Computed values

| crystal | symmetry | system | method | remark | result |
|---|---|---|---|---|---|
| amorphous In-Ga oxide (In:Ga = 2:1) | - | O atom (bonded to 4 In; 3.71 Å from the defect) at interstitial H (charge -1; as a hydroxyl; nearest metals Ga at 2.3 Å, In at 2.4 Å, In at 2.5 Å, In at 2.7 Å and In at 2.8 Å) | r2SCAN | such values missed their lab check; a learned potential made the glass; it may ionize in a larger cell; metals trap two of the electrons, and in HSE06 such forms are almost never as stable as charge +1 | ¹⁷O quadrupole coupling constant (C_Q) 1.61 MHz; quadrupole asymmetry parameter η 0.85 |
| cubic indium phosphide | No. 216 | B incorporated on the P sublattice, neutral, 2 unpaired electrons | HSE06 (partly with r²SCAN force constants) + T-matrix and Boltzmann transport | the same calculation in r2SCAN missed its lab check; leaves out scattering by the defect's spin or reorientation; rough, as its electronic state depends on the k-points | lattice thermal conductivity at 300 K for a defect concentration of 1 × 10¹⁷ cm⁻³ 70.9 W/m-K; κ_lat(300 K) at a defect concentration of 1×10¹⁸ cm⁻³ 66.4 W/m-K; phonon thermal conductivity at 300 K and a defect density of 1 × 10¹⁹ cm⁻³ 46.8 W/m-K; κ_latt(300 K) at a defect concentration of 1×10²⁰ cm⁻³ 16.4 W/m-K |
| F/Nb(110) with 6.5 F atoms nm⁻² adsorbed on the originally clean surface | - | reaction HF(g) → F(surface) + 1/2 H2(g), 0.92 nm² cell | rev-vdW-DF2//r²SCAN+rVV10 | r2SCAN+rVV10 missed its lab check | avg. reaction energy, zero to current coverage -2.08 eV |
| diffusion of the pair of substitutional Ti and a vacancy on Si sites along the (211) twin boundary in C11b WSi2 | - | - | r2SCAN | not checked against measurements | migration barrier along [1-20] 2.96 eV; migration barrier along [21-5] 3.38 eV; lowest-direction migration energy relative to bulk 1.71 eV |
| Ga-Zn-O in the amorphous phase (Ga:Zn at. ratio 5:1) | - | Ga atom (bonded to 4 O at 1.80 to 1.89 Å) (the highest in coupling of 3 such), defect-free, quenched sample 7 | r²SCAN with semicore states | such values missed their lab check; a learned potential made the glass | ⁷¹Ga C_Q 32.0 MHz |
| CH3O_ads → CH3_ads + O_ads on aluminum-terminated NiAl(100) | - | - | optB88-vdW//rev-vdW-DF2 | the same calculation in rev-vdW-DF2 missed its lab check | barrier height from the adsorbed reactant to the transition state 1.48 eV |
| clean Cu(111) surface | - | surface Cu atom (bonded to 9 Cu, and to O of the adsorbate; 0.2 Å above the adsorbate-free surface's top heavy atom; one of 2 alike) beside intact adsorbed Hf(OtBu)4, coverage 0.67 per nm² | PBEsol ΔSCF on r²SCAN+rVV10 geometries | its lab check passed, but had no case like this | EB(Cu 2p3/2) (EF = 0, calibrated to one experimental line) 932.40 eV; EB(Cu 2p3/2) − EB(substrate Cu 2p3/2) -0.41 eV |
| amorphous In-Ga-Zn oxide (In:Ga:Zn = 1:4:1) | - | Ga atom (bonded to 4 O; 3.90 Å from the defect) at an O vacancy (charge 0; the missing O was bonded to 3 Ga; nearest metals Ga at 1.4 Å, Ga at 1.7 Å, Ga at 2.0 Å, Ga at 3.3 Å and Ga at 3.7 Å) | r2SCAN | such values missed their lab check; a learned potential made the glass; includes a lasting rearrangement of the glass | ⁷¹Ga C_Q -19.1 MHz; quadrupole asymmetry parameter η 0.64 |
| near-interfacial H_i defect in an a-HfO2/a-Al2O3 stack | - | 2.7 Å into the amorphous HfO2 from interface 1, bonded to 1 O at charge +1, bonded to 2 Hf at charge -1 | HSE06 | one site in one model; a metastable level; includes a wider rearrangement of the stack; the H stays a proton, with its electrons on the stack's own atoms; its depth differs with its charge; this method missed its lab check; includes rebonding | vertical CTL (0 → +1) referenced to the VBM of a-HfO2 3.40 eV; energy gained by relaxing the defect in charge state +1 from the geometry of charge state 0 1.64 eV; configuration-coordinate difference ΔQ between the +1 and 0 charge states 15.8 amu^½ Å |
| (001)-oriented polar orthorhombic ZrO2 (space group Pca2_1) between short-circuited oxygen-terminated RuO2(100) electrodes | - | 8 cation planes thick, rutile RuO2 strained to fit the film, abrupt single-domain model, polarization counted from cubic fluorite, polarized from bottom to top, with one O moved from the film's outermost layer into the electrode at the top interface, one per 80 Å², neutral cell | r²SCAN+rVV10 | this method missed its lab check; an electrode reconstructed; an energy is sensitive to spin; the film's middle turned into the tetragonal phase | energy to remove that O from the film and insert it into the electrode 4.46 eV |
| intermediate no. 3 in the aqueous HF reaction that cleaves the Si-O bond of Si(OH)2F-OSi(OH)3, a SiO2 cluster model | - | 1 further explicit water, etchant at 1 mol/L, associative path; at this point: adduct | B3LYP-D4/C-PCM | - | Si-O bond distance (bond to the leaving group) 1.963 angstrom |
| RhCp(CO)2 adsorbed on Rh(211) precovered with 7.9 O per nm² | - | 1.78 nm² cell | optB88-vdW//rev-vdW-DF2 | the same calculation in rev-vdW-DF2 missed its lab check on clean surfaces; the layer rearranges into a higher form than its reference, and a lower one may exist; an adsorbate's ring lies on the surface, and has nearly left its metal; a bond is so stretched that an adsorbate may be little more than its pieces; it may split as it lands | shift in adsorption energy vs. the clean surface (positive if weaker) 2.63 eV |
| fluorinated bixbyite In2O3(111) with 3.4 F/nm² | - | ligand transfer F* + HBr → Br* + HF, which hands Br to a top In atom (originally bonded to 3 O and 3 F), 1.78 nm² cell | rev-vdW-DF2//r²SCAN+rVV10 | not checked against measurements | reaction energy at infinite separation of both reactants and products -0.54 eV; E(adsorbed products) − E(separated reactants) -1.02 eV; reaction energy of the product desorption step 0.48 eV |
| isolated Zn_ad on H:Ge(100)-(2×1) (one Ge–H bond per dimer atom) | - | - | r²SCAN+rVV10 | - | adatom–H bond length (shortest) at the most stable site 3.04 angstrom; vertical distance above the outermost atom of the clean surface, at the minimum-energy site -0.29 angstrom; net Bader charge at the lowest-energy adsorption site 0.06 e; absolute Hirshfeld spin moment of the adatom at its most stable site 0.00 Bohr magnetons |
| gaseous ZrCl(OMe) | - | name: chloro(methoxo)zirconium | G0W0@ωB97X-D3(BJ)//ωB97X-D3(BJ) | not checked against measurements; a ground state's spin is unsure | negative of the energy of occupied level 13 relative to vacuum, counted from the highest, degenerate levels grouped 36.2 eV; negative of the energy of occupied level 14 relative to vacuum, counted from the highest, degenerate levels grouped 37.4 eV |
| m-zirconia | - | Cl–Ga defect pair (Cl_{O}–Ga_{Zr}), charge +1, spin 1/2, on the O site with 3 Zr at a mean 2.09 Å, about C1 symmetry, nucleus: Zr with 7 O at 2.05 to 2.30 Å, 2.05 Å from the atom with the most spin | r²SCAN on HSE06 geometries | this charge is never the stable one; the isotropic part lacks core polarization; in a test radical the isotropic part was over 25% off the all-electron value | b(⁹¹Zr) (axial hf coupling, A∥ = a + 2b) -0.63 MHz |